Calculated properties

At the r2SCAN+rVV10 level, one Ne atom in Zr$_2$Al$_2$O$_7$ (amorphous) (at rest in the lowest-energy site of one cell, centered 2.55 Å from the nearest atom of the pristine glass, shortest contact Ne–O 2.61 Å) (remark: a learned potential made the glass) shows a harmonic wavenumber ν̃ of the highest-frequency guest mode in a rigid glass matrix of 220 cm^-1, a harmonic vibrational frequency of the guest's 2nd highest mode with the glass atoms frozen of 200 cm^-1 and a 3rd highest guest harmonic frequency in the frozen-host approximation of 150 cm^-1.

At the CCSD(T)//ωB97X-D3(BJ) level, the gas-phase dissociative electron attachment e⁻ + YCl2(OSiMe3) → YCl2 + OSiMe3⁻ (remark: not checked against measurements) shows a 0 K thermochemical threshold energy of 2.91 eV.

At the HSE level, the carbon-titanium pair (C$_{\mathrm{O}}$–Ti$_{\mathrm{Ga}}$) in β-gallia (space group #12) (charge 0, spin 1/2, on the Ga site with 6 O at a mean 2.00 Å and the O site with 3 Ga at a mean 1.87 Å, about Cs symmetry, nucleus: O with 3 Ga at 1.87 to 2.08 Å and 1 Ti at 2.14 Å, 2.86 Å from the atom with the most spin, mean of 2 alike) (remark: this charge is never the stable one) shows a ¹⁷O isotropic hyperfine coupling constant of -3.94 MHz, an anisotropic part b of the ¹⁷O hyperfine interaction (A∥ = a$_{iso}$ + 2b) of -1.84 MHz, a nuclear quadrupole coupling constant of ¹⁷O of -2.57 MHz, an EFG asymmetry parameter η of 0.54, a spin-up minus spin-down electron count in the atom's Voronoi cell of 0.010 electrons and a PAW-sphere p spin population of the atom of 0.006 electrons.

At the r²SCAN level, the (10-10) face of Ni$_2$Al$_3$ intermetallic (space group #164) (D513 structure, 17.3 Å slab, cut between atomic planes 1.16 Å apart, with Al outermost on one side and Ni and Al on the other, reconstructed in a cell of 6.30 × 6.30 Å at 101°, on the side cut with Ni and Al outermost, for the Ni atom 1.10 Å below the outermost atom) shows a net Bader charge of -2.41 e and a d$_{min}$(Ni-Al) of 2.347 Å.

According to r2SCAN+rVV10, the reaction O-H* + BCl3 → O-BCl2* + HCl (first ligand exchange) on hydroxylated m-HfO$_2$(-111) slab carrying 2.3 terminal OH, 2.3 bridging OH and 2.3 H$_2$O per square nanometre (slab area 1.31 nm² per cell) (remark: other bonds change too) has a ZPE correction to the activation energy relative to the adsorbed state of -0.06 eV, a ZPE(TS) − ZPE(separated reactants) of -0.04 eV and a zero-point energy correction to the reaction energy (separated reactants to separated products) of -0.09 eV.

At the HSE level, the nitrogen-nitrogen pair (N$_{\mathrm{i}}$–N$_{\mathrm{i}}$) in 2H-aluminium nitride (charge +1, spin 1/2, about C1 symmetry, nucleus: N with 2 N at 1.34 to 1.40 Å and 2 Al at 1.81 to 2.28 Å, part of the defect and with the most spin) shows a ¹⁴N principal hyperfine coupling constant (smallest in magnitude) of -3.70 MHz, an intermediate-magnitude principal value of the ¹⁴N hyperfine tensor of -4.57 MHz, a ¹⁴N HFC tensor principal value of greatest magnitude of 74.4 MHz and a part of the ¹⁴N hyperfine constant a$_{iso}$ due to core-electron spin polarization of -26.0 MHz.

At the r2SCAN on r2SCAN+rVV10 geometries level, a Cl atom (bonded to Zr; one of 2 alike) of intact adsorbed ZrCl4 on β-Si$_3$N$_4$(10-10) termination carrying 4.5 NH$_2$ + 4.5 NH per nm² (θ = 0.76 nm⁻²) shows a Bader effective charge of chlorine in the ground state of -0.61 e, a Bader charge of Cl with the core hole (hole charge included) of 0.07 e and an extra electrons in the adsorbate's Bader volumes with the core hole relative to the ground state (overestimate of charge transfer) of 0.19.

According to harmonic transition-state theory on RPBE//rev-vdW-DF2, the reaction Si(CH3)3(N(C(CH3)(NCH(CH3)2))(CH(CH3)2))* → Si(CH3)2(N(C(CH3)(NCH(CH3)2))(CH(CH3)2))* + CH3* on Co(0001) has a log10 of the reverse rate constant in s⁻¹ at 300 °C, per site at unit coverages of -11.8 and a log10 of the reaction probability per incident gas molecule at 300 °C of -42.5.

According to LAK on r2SCAN geometries, a Zn atom (bonded to 4 O; 3.92 Å from the defect) at interstitial H (charge -1; as H on metal; nearest metals Zn at 1.7 Å, In at 2.1 Å, In at 2.2 Å, In at 3.0 Å and In at 3.0 Å) in amorphous In-Zn mixed oxide with a molar In-to-Zn ratio of 2:1 (remark: such values missed their lab check; a learned potential made the glass; usually not the lowest form at this charge) has a ⁶⁷Zn quadrupole coupling constant (C_Q) of 22.7 MHz.

At the G0W0@ωB97X-D3(BJ)//ωB97X-D3(BJ) level, gaseous HfCl3(OMe) (name: trichloro(methoxo)hafnium) (remark: not checked against measurements) shows a vertical ionization energy from occupied level 7 (counted from the HOMO, degenerate levels as one) of 13.6 eV, a vertical ionization energy from occupied level 8 (counted from the HOMO, degenerate levels as one) of 16.4 eV, a vertical ionization energy from occupied level 9 (counted from the HOMO, degenerate levels as one) of 16.6 eV, a vertical ionization energy from occupied level 10 (counted from the HOMO, degenerate levels as one) of 23.0 eV, a vertical ionization energy from occupied level 11 (counted from the HOMO, degenerate levels as one) of 24.6 eV and a vertical ionization energy from occupied level 12 (counted from the HOMO, degenerate levels as one) of 31.2 eV.

At the r2SCAN on r2SCAN+rVV10 geometries level, a C atom (in CH3; bonded to 3 H, and to Ti of the surface) of the adsorbed product of the step InMe3 → InMe2* + Me* on pristine (110) facet of rutile-type TiO$_2$ (θ = 0.87 nm⁻²) (remark: the product may have lower forms) shows a Bader effective charge of carbon in the ground state of -0.45 e, a Bader charge of C with the core hole (hole charge included) of -1.24 e and an extra electrons in the adsorbate's Bader volumes with the core hole relative to the ground state (overestimate of charge transfer) of 0.41.

At the r²SCAN level, an O atom (bonded to 2 Ga and 1 Zn; 4.00 Å from the defect) at an O vacancy with one H 2.8 Å away (charge -1; as H on metal; the missing O was bonded to 2 Ga and 1 Zn; the metals nearest to the vacant site are Ga at 1.5 Å, Ga at 1.5 Å, Zn at 2.6 Å, Ga at 3.5 Å and Zn at 3.5 Å) in amorphous Ga-Zn mixed oxide with a molar Ga-to-Zn ratio of 2:1 (remark: such values missed their lab check; a learned potential made the glass; metals trap two of the electrons) shows an electric quadrupole coupling constant C_Q of the O-17 nucleus of 5.98 MHz and an EFG asymmetry parameter η of 0.39.

At the DD-PBE0 on HSE06 geometries level, the indium-manganese pair (In$_{\mathrm{Ga}}$–Mn$_{\mathrm{Ga}}$) in wurtzite gallium(III) nitride (space group #186) (charge 0, spin 2, about Cs symmetry, nucleus: Ga with 4 N at 1.94 to 1.95 Å, 3.15 Å from the atom with the most spin, mean of 2 alike) (remark: the isotropic part lacks core polarization) shows an A$_{iso}$(⁶⁹Ga) of 15.5 MHz and a ⁶⁹Ga anisotropic hyperfine parameter b (A∥ = a + 2b) of 0.92 MHz.

According to r2SCAN+rVV10, a surface Ta atom (bonded to H and 3 N, and to C and Si of the adsorbate; 0.1 Å above the adsorbate-free surface's top heavy atom) beside reacted SiMe2(NMe2)2 (split into C4H12NSi (on Ta) and C2H6N (on Ta)) on bare θ-TaN(0001), ending in Ta (θ = 1.12 nm⁻²) (remark: the surface is metastable, as it has a lower form; other products may be lower) has a bond distance R(Ta–H) of 2.14 Å, a minimum bond distance r$_{min}$(Ta–N) of 2.25 Å, a distance from Ta to its farthest bonded N neighbor of 2.30 Å, a length of the Ta-C bond to the adsorbed species of 2.62 Å and a length of the Ta-Si bond to the adsorbed species of 2.72 Å.

According to PBEsol ΔSCF on r2SCAN+rVV10 geometries, a surface Si atom (bonded to O and 2 C, and to O of the adsorbate; 1.8 Å below the adsorbate-free surface's top heavy atom) beside reacted O3 (turned into CH3O3 (with CH3 from the slab, on Si)) on a-SiO$_2$ with 2.1 OSiMe3/nm² and 2.1 OH/nm² (θ = 0.69 nm⁻²) (remark: its lab check passed, but had no case like this; one small patch, and a learned potential made the glass; the surface is metastable, as it has a lower form; other products may be lower) has a Si 2p3/2 BE (vs. E$_{vac}$ of the adsorbate-free surface, one-point calibration to experiment) of 106.26 eV and a ΔE$_B$(Si 2p3/2) relative to the substrate line of -1.87 eV.

According to r2SCAN+rVV10, the RuAl(110)-supported Co_5 cluster (bare support) (lowest-energy structure found, unreacted with the surface) (remark: this method missed its lab check; the program warned about an electronic state; the slab's magnetism may be an artefact; the reference is hcp Co, though this method puts fcc lower) has an E/atom above the bulk metal of 0.57 eV.

According to r2SCAN ΔSCF, an In atom (with a share of the trapped electrons; neighbours O at 2.10, 2.17 and 2.23 Å; nearest metal Zn at 2.71 Å; 3.84 Å from the defect) at interstitial H (charge -1; as a hydroxyl; nearest metals Zn at 2.4 Å, Zn at 2.4 Å, Zn at 2.5 Å, In at 2.5 Å and In at 3.1 Å) in amorphous In-Zn mixed oxide with a molar In-to-Zn ratio of 5:1 (remark: not checked against measurements; a learned potential made the glass; metals trap two of the electrons, and in HSE06 such forms are almost never as stable as charge +1; includes a lasting rearrangement of the glass; without the cell's charged background, about 0.2 eV higher per unit of positive charge) has an In 3d XPS binding energy shift vs. the mean over In atoms in the defect-free film of -0.09 eV.

At the RPBE//rev-vdW-DF2 level, the reaction CO2* → CO* + O* on Ni-terminated δ-Ni2Si(100) (axes b < a < c) precovered with 5.7 CO per nm² (cell cross-section 1.05 nm^2) (remark: the layer rearranges into a higher form than its reference, and a lower one may exist) shows a reverse barrier referenced to the products adsorbed separately of 1.37 eV and a transition-state level on the energy profile, with the gas-phase reactant as zero of 1.22 eV.

At the r²SCAN level, InP (space group F-43m) doped with Sb to 1.2×10²¹ cm⁻³ (6.25% substitution of P) (periodic doping, neutral charge state, lattice vectors held at pristine r2SCAN+rVV10 values, SOC off) (remark: not checked against measurements) shows a free carriers per dopant in the host bands of 0.00.

According to HSE06 on r2SCAN geometries, an In atom (bonded to 5 O; 2.61 Å from the defect) at interstitial H (charge +1; as a hydroxyl; nearest metals In at 2.6 Å, In at 2.6 Å, In at 2.6 Å, In at 2.7 Å and In at 2.8 Å) in a-In$_2$O$_3$ (remark: such values missed their lab check, which had only other elements; a learned potential made the glass) has a C_Q(¹¹⁵In) of -155 MHz.

At the RPBE level, a Ni adatom on Os(0001) (remark: the same calculation in r2SCAN+rVV10 missed its lab check on metal adatoms) shows an energy change on adsorbing an isolated atom on the surface (negative if bound) of -3.977 eV.

At the r²SCAN level, an O atom (bonded to 4 In; 3.21 Å from the defect) at interstitial H (charge -1; as a hydroxyl; nearest metals In at 2.4 Å, In at 2.5 Å, In at 2.5 Å, In at 2.9 Å and Ga at 3.2 Å) in amorphous In-Ga mixed oxide with a molar In-to-Ga ratio of 2:1 (remark: such values missed their lab check; a learned potential made the glass; it may ionize in a larger cell; metals trap two of the electrons, and in HSE06 such forms are almost never as stable as charge +1; includes a lasting rearrangement of the glass; the sign means little, as η is near 1) shows an electric quadrupole coupling constant C_Q of the O-17 nucleus of -2.22 MHz and an EFG asymmetry parameter η of 0.90.

At the r²SCAN level, an added Mo atom in a-TiSi$_2$O$_6$ (charge state q = +2, electron chemical potential at midgap, average over the cells' most stable sites) (remark: not checked against measurements; a learned potential made the glass) shows a heat of solution relative to bulk Mo of 0.85 eV and a solution energy with a gas-phase Mo atom as reference of -4.77 eV.

At the harmonic transition-state theory on rev-vdW-DF2 level, the reaction Ir(CH2CHCH2)(CO)3* → Ir(CO)3* + CH2CHCH2* on Ir(211) precovered with 7.7 O per nm² (1.82 nm² cell) (remark: this method missed its lab check on clean surfaces' barriers; the barrier may be too high, as the path starts above the reactants' lowest state; a lower path may have been missed; may be too fast, as any rise to the separated fragments isn't counted) shows a log10 of the reactive sticking coefficient at 300 °C, neglecting site blocking by the layer of 0.0.

At the HISS level, Ge on Hf's site near the interface of monoclinic HfO2(001) on amorphous SiO2 (0.5 Å into the monoclinic HfO2 from interface 2, at a site bonded to 7 O, Fermi level at the VBM of monoclinic HfO2, against Ge and hcp Hf) (remark: one site in one model; a hybrid's energy for a metal is a doubtful reference; not checked against measurements) shows a ΔE$_f$, charge state +2 of 2.93 eV, a ΔE$_f$, charge state 0 of 6.40 eV, a ΔE$_f$, charge state -1 of 11.73 eV and a ΔE$_f$, charge state -2 of 16.16 eV.

According to RPBE on rescaled r2SCAN geometries, a free-standing 0.41 nm thick (100) film of Ta2Si (space group I4/mcm) (4 atomic layers, both faces Si-terminated, 300 K, current along [001]) (remark: not checked against measurements) has a ballistic conductance per width G/W at -0.2 eV relative to the Fermi level of 4.84 G₀/nm, a ballistic conductance per width G/W at -0.1 eV relative to the Fermi level of 4.83 G₀/nm, a ballistic conductance per width G/W at +0.1 eV relative to the Fermi level of 3.76 G₀/nm and a ballistic conductance per width G/W at +0.2 eV relative to the Fermi level of 4.01 G₀/nm.

According to PBEsol ΔSCF on r2SCAN+rVV10 geometries, a surface Ga atom (bonded to 3 As, and to O of the adsorbate; 0.3 Å below the adsorbate-free surface's top heavy atom) beside the adsorbed product of the step MeOH → OMe* + H* (MeOH dissociates at a bond to H) on bare (110) face of GaAs (θ = 0.74 nm⁻²) (remark: its lab check passed, but had no case like this; the product may have lower forms) has a ΔE$_B$(Ga 2p3/2) relative to the substrate line of -0.19 eV.

At the HSE06 on r2SCAN+rVV10 geometries level, a substrate-free Hf$_{0.5}$Zr$_{0.5}$O$_2$ film with a thickness of 8 cation layers, cut parallel to the (101) plane of the polar Pca21 crystal (polar direction c, Hf/Zr/Hf/Zr plane sequence, per 37 Å² cell the positive face gains 1 F⁻ and the negative face an equal number of H⁺) (remark: not checked against measurements; the bare film is only metastable; sensitive to the arrangement of H) shows a Δ(E$_{vac}$ − E$_{VBM}$) relative to the bare film (bulk VBM, mean of the two faces) of -0.11 eV.

According to r2SCAN+rVV10 on rescaled rev-vdW-DF2 geometries, subsurface interstitial O under the Ru(0001) surface (the most weakly bound atom of an adsorbed layer of 10.5 O atoms/nm² (6 per cell), with the others left on the surface, most stable site up to 2.15 Å deep) (remark: the same calculation in rev-vdW-DF2 missed its lab check on pure metals) has an energy with respect to surface-adsorbed O of 2.42 eV.

At the HSE06 ΔSCF on r2SCAN+rVV10 geometries level, a surface Cl atom (bonded to Mg of the adsorbate; 0.5 Å above the adsorbate-free surface's top heavy atom) beside reacted MgCp2 (turned into C10H10ClMg (with Cl from the slab, on Cl and Si)) on Si0.5Ge0.5(100)-(2×1), with one Cl on each dimer atom (coverage 0.82 per nm²) (remark: its lab check passed, but had no case like this; one random arrangement of the alloy; other products may be lower) shows a Cl 2p3/2 BE (vs. E$_{vac}$ of the adsorbate-free surface, one-point calibration to experiment) of 203.12 eV.

According to HSE, V_O with extra H near the Al$_2$O$_3$-on-4H-SiC(0001) interface (a-Al$_2$O$_3$, 0.8 Å from interface 1 with the Si-terminated (0001) face of 4H-SiC) (remark: one site in one model; includes a wider rearrangement of the stack; not checked against measurements) has a hydrogen binding energy (positive when bound, relative to the free atom) for a charge-conserving reaction at q = 0 of 1.51 eV, a hydrogen binding energy (positive when bound, relative to the free atom) for a charge-conserving reaction at q = -1 of 3.87 eV, an E$_b$ vs. free H atom (E$_F$ = E$_v$ + E$_g$/2 in 4H-SiC, > 0 if bound) of 3.31 eV and a H binding energy relative to the gas-phase atom (positive when bound, electron chemical potential at the 4H-SiC CBM) of 2.38 eV.

At the GGA-PBEsol level, (Ca, Hf) co-substituted perovskite BaTiO$_3$ (6 Ca on Ba sites and 6 Hf on Ti sites per 8 formula units) (one quasi-random supercell, relaxed to zero stress, SG Cc) (remark: not checked against measurements) shows a frequency of the hardest optical Γ mode in the 40-atom cell with no LO-TO correction of 809 cm^-1.